DFT results

At the DFT-r2SCAN level, KLaP2S6 [P21/c] shows a me*[010] of 8.2 mₑ, an effective electron mass at 17° to the c direction of 9.2 mₑ and an effective mass of electrons at an angle of 17° to the normal of the (100) plane of 17 mₑ. At the DFT-r2SCAN level, hexagonal Pr(OH)3 shows an effective mass of conduction electrons within the a–b plane of 0.64 mₑ and an electron mass parallel to the c-axis of 0.56 mₑ. According to r2SCAN+rVV10, NaAgPbBr4 [Imma] has a me*[010] of 0.41 mₑ, an electron effective mass along a of 0.49 mₑ and an electron mass parallel to the c-axis of 0.70 mₑ. According to r2SCAN+rVV10, CaMg2BiAs [P3m1] has an effective mass of conduction electrons within the a–b plane of 0.27 mₑ and an electron mass parallel to the c-axis of 2.3 mₑ. At the DFT-r2SCAN level, LiCa2CuN2 [P42/mnm] shows an effective mass of conduction electrons within the a–b plane of 0.59 mₑ and an electron mass parallel to the c-axis of 11 mₑ. At the DFT-r2SCAN level, SnTaF7 [P21/m] shows an effective electron mass at 11° to the c direction of 5.8 mₑ, a me*[010] of 7.3 mₑ and an effective mass of electrons at an angle of 11° to the normal of the (100) plane of 13 mₑ. At the r2SCAN+U level, K2PbUBr8 [P2/m] shows an electron effective mass along a of 36 mₑ. According to r2SCAN+U, BaMn(PO4)F2 [P21/c] has an effective electron mass at 19° to the c direction of 9.9 mₑ.